According to ωB97X-D3(BJ), the silylation channel of the gas-phase SiH$_{3}$I + SiH$_{4}$ reaction leading to Si$_{2}$H$_{6}$ + HI has a Si-I distance (reacting bond in the first reactant) of 2.42 Å, a Si-I Mayer bond order (reacting bond in the first reactant) of 1.14, a Hirshfeld charge on the Si in the first reactant of 0.28 e, a H-Si distance (reacting bond in the second reactant) of 1.48 Å and a H-Si Mayer bond order (reacting bond in the second reactant) of 0.96. At the ωB97X-D3(BJ) level, the gas-phase transition state leading from HfI$_{4}$ and cyclic OSiH$_{2}$OSiH$_{2}$OSiH$_{2}$ to Hf(OSiH$_{2}$OSiH$_{2}$OSiH$_{2}$I)I$_{3}$ (singlet path; second reactant: a molecular model of a siloxane ring of three Si; surface modeled: silica) shows a Si-I distance (forming bond) of 2.67 Å and a Si-I Mayer bond order (forming bond) of 0.69. According to ωB97X-D3(BJ), the gas-phase complex formed between HfI$_{4}$ and cyclic OSiH$_{2}$OSiH$_{2}$OSiH$_{2}$OSiH$_{2}$ before they react to yield Hf(OSiH$_{2}$OSiH$_{2}$OSiH$_{2}$OSiH$_{2}$I)I$_{3}$ (singlet; second reactant: a molecular model of a siloxane ring of four Si; surface modeled: silica) has a Si-I distance (bond that the reaction forms) of 3.62 Å and a Si-I Mayer bond order (bond that the reaction forms) of 0.05. According to ωB97X-D3(BJ), the gas-phase reaction between SiH$_{2}$I$_{2}$ and SiH$_{2}$ yielding the insertion product SiH$_{2}$ISiH$_{2}$I has a Si-I distance (broken bond, in the product) of 3.80 Å, a Si-I Mayer bond order (broken bond, in the product) of 0.03, a Si-Si distance (new bond in the product) of 2.31 Å, a Si-Si Mayer bond order (new bond in the product) of 0.93, a Si-I distance (new bond in the product) of 2.43 Å and a Si-I Mayer bond order (new bond in the product) of 1.12. At the ωB97X-D3(BJ) level, the transition state for formation of Hf(SiH$_{3}$)I$_{3}$ and SiH$_{3}$I from HfI$_{4}$ and Si$_{2}$H$_{6}$ by homogeneous vapor-phase silylation (singlet-state reaction) shows a Si-I distance (forming bond) of 2.53 Å and a Si-I Mayer bond order (forming bond) of 0.87. According to ωB97X-D3(BJ), the transition state of the gas-phase ligand exchange TaI5 + SiH3N(CH3)2 → Ta(N(CH3)2)I4 + SiH3I (singlet-state reaction) has a Si-I distance (forming bond) of 2.57 Å and a Si-I Mayer bond order (forming bond) of 0.80. At the ωB97X-D3(BJ) level, the gas-phase ligand-exchange reaction SiHCl$_{3}$ + SiH$_{2}$I$_{2}$ → SiCl$_{3}$I + SiH$_{3}$I shows a Si-I distance (new bond in the first product) of 2.39 Å, a Si-I Mayer bond order (new bond in the first product) of 1.24, a Hirshfeld charge on the Si in the first product of 0.29 e, a Si-H distance (new bond in the second product) of 1.48 Å, a Si-H Mayer bond order (new bond in the second product) of 0.95 and a Hirshfeld charge on the Si in the second product of 0.28 e. According to ωB97X-D3(BJ), gaseous SiI(NMe2)3⁺ (doublet, cation of: tris(dimethylamino)iodosilane) has a Si-I distance of 2.387 Å, a shortest Si-N distance (center to ligand) of 1.678 Å, a longest Si-N distance (center to ligand) of 1.748 Å, a smallest I-Si-N angle of 111 degrees, a largest I-Si-N angle of 116 degrees and a smallest N-Si-N angle of 96 degrees. According to ωB97X-D3(BJ), the product-side complex on the gas-phase ligand-exchange pathway from SiH$_{2}$I$_{2}$ + AlH$_{3}$ to SiH$_{3}$I + AlH$_{2}$I (S = 0) has a Si-I distance (bond that the reaction breaks) of 3.79 Å, a Si-I Mayer bond order (bond that the reaction breaks) of 0.04, a Al-H distance (bond that the reaction breaks) of 3.36 Å, a Al-H Mayer bond order (bond that the reaction breaks) of 0.00, a Si-H distance (bond that the reaction forms) of 1.47 Å and a Si-H Mayer bond order (bond that the reaction forms) of 0.95. At the ωB97X-D3(BJ) level, gaseous SiI(NMe2)3⁻ (doublet, anion of: tris(dimethylamino)iodosilane) (remark: the ion is at best metastable) shows a Si-I distance of 3.269 Å, a shortest Si-N distance (center to ligand) of 1.755 Å, a longest Si-N distance (center to ligand) of 1.761 Å, a smallest I-Si-N angle of 89 degrees, a largest I-Si-N angle of 142 degrees and a smallest N-Si-N angle of 101 degrees. According to ωB97X-D3(BJ), the transition state of the gas-phase reaction HfI4 + cyclo[OSiH2OSiH2] → Hf(OSiH2OSiH2I)I3 (singlet path; second reactant: a molecular model of a siloxane ring of two Si; surface modeled: silica) has a Si-I distance (forming bond) of 2.64 Å and a Si-I Mayer bond order (forming bond) of 0.74. According to ωB97X-D3(BJ), the first-order saddle point on the gas-phase ligand-exchange pathway from SiH$_{2}$I$_{2}$ + Al(CH$_{3}$)$_{3}$ to SiH$_{2}$ICH$_{3}$ + Al(CH$_{3}$)$_{2}$I (singlet-state reaction) has a Si-I distance (breaking bond) of 2.65 Å, a Si-I Mayer bond order (breaking bond) of 0.73, a Al-C distance (breaking bond) of 2.13 Å, a Al-C Mayer bond order (breaking bond) of 0.53, a Si-C distance (forming bond) of 2.15 Å and a Si-C Mayer bond order (forming bond) of 0.67.